[PBE0-1/3] Ca4Sn2S3O5 (Pm), +1% biaxial strain in the (001) plane, other dimensions held: calculated E_g (direct) = 3.148 eV
[rVV10] C3H3BrN2O3 (#11): ΔH_f = -0.1 eV/atom
[HISS] PdCo3SiGe3 (#8), -0.8% biaxial strain in the (100) plane: average DOS within approximately ±0.2 eV of the Fermi level = 0.208 states/eV per atom, strain energy per atom = 1.158 meV/atom, half-trace of the in-plane stress tensor (compression negative) = -1.941 GPa
[HSE12s] Os4O5 (#63): average volume per atom = 12 Å3/atom